{"compound": "Cd₃Mg₃S₄Te₂", "space_group": "P3m1", "method": "hybrid DFT (HSE06)", "heat of formation [eV/atom]": -0.99}
{"compound": "NbRuAl intermetallic", "space_group": "P6̄m2", "method": "RPA@r²SCAN", "heat of formation [eV/atom]": -0.28}
{"compound": "scandium silicide ScSi", "space_group": "Pnma", "method": "TPSS", "heat of formation [eV/atom]": -0.88}
{"compound": "Cu₄In intermetallic", "space_group": "I4/m", "method": "SG4", "heat of formation [eV/atom]": 0.00}
{"compound": "sodium beryllium arsenide NaBeAs", "space_group": "P6̄m2", "method": "PBEsol+D3(BJ)", "heat of formation [eV/atom]": -0.34}
{"compound": "Ba₂Ag₅BiSe₅S", "space_group": "Cm", "method": "PET-MAD-S 1.6+D3(BJ) (machine-learned potential)", "heat of formation [eV/atom]": -0.88}
{"compound": "Sr₃SeTe₂", "space_group": "P3̄m1", "method": "DFT (r2SCAN)", "heat of formation [eV/atom]": -2.14}
{"compound": "Mg₂RhAl₃ intermetallic", "space_group": "R3̄m", "method": "vdW-DF-cx", "heat of formation [eV/atom]": -0.39}
{"compound": "TaTi₃CN", "space_group": "Imm2", "method": "hybrid DFT (HSE06)", "remark": "doubtful: it includes the strain energy of another functional's geometry", "heat of formation [eV/atom]": -1.02}
{"compound": "indium aluminum gallium sulfide In₂AlGaS₄", "space_group": "P1", "method": "DFT (PBEsol)", "heat of formation [eV/atom]": -0.66}
{"compound": "VCr3B2", "space_group": "Fmm2", "method": "DFT (r2SCAN)", "heat of formation [eV/atom]": -0.32}
{"compound": "scandium gallium nitride Sc₅GaN₆", "space_group": "Pmmm", "method": "hybrid DFT (HSE06)", "heat of formation [eV/atom]": -1.73}
{"compound": "GePb₃C₃Sn", "space_group": "Amm2", "method": "BEEF-vdW", "heat of formation [eV/atom]": 1.19}
{"compound": "barium magnesium antimonide BaMgSb", "space_group": "I4/mmm", "method": "DFT (PBEsol)", "heat of formation [eV/atom]": -0.77}
{"compound": "Cu2VTe4", "space_group": "P-42m", "method": "PET-MAD-S 1.6 (machine-learned potential)", "remark": "doubtful: it includes the strain energy of another functional's geometry", "heat of formation [eV/atom]": -0.24}
{"compound": "strontium palladium gold nitride Sr₂PdAuN", "space_group": "P4/mmm", "method": "DFT (r2SCAN)", "heat of formation [eV/atom]": -0.47}
{"compound": "Cd₂HgSeTe₂", "space_group": "Cm", "method": "r²SCAN+rVV10", "remark": "doubtful: it includes the strain energy of another functional's geometry", "heat of formation [eV/atom]": -0.44}
{"compound": "rhodium zinc boride Rh₂ZnB₂", "space_group": "I4/mmm", "method": "hybrid DFT (HSE06)", "heat of formation [eV/atom]": -0.47}
{"compound": "lanthanum aluminum oxide La₄Al₂O", "space_group": "I4/mmm", "method": "SevenNet-0 (machine-learned potential)", "heat of formation [eV/atom]": -1.03}
{"compound": "yttrium niobium oxide Y₃NbO₇", "space_group": "Cmcm", "method": "SevenNet-l3i5 (machine-learned potential)", "heat of formation [eV/atom]": -3.26}
{"compound": "rammelsbergite (NiAs₂)", "space_group": "Pnnm", "method": "SCAN", "remark": "doubtful: it includes the strain energy of another functional's geometry", "heat of formation [eV/atom]": -0.31}
{"compound": "barium selenide BaSe₃", "space_group": "C2/m", "method": "DFT-LDA", "heat of formation [eV/atom]": -1.10}
{"compound": "potassium lithium thorium sulfide K₂Li₂ThS₄", "space_group": "C2/m", "method": "optB86b-vdW", "heat of formation [eV/atom]": -1.73}
{"compound": "lithium barium iridium hydride LiBaIrH₆", "space_group": "F4̄3m", "method": "revTPSS", "heat of formation [eV/atom]": -0.44}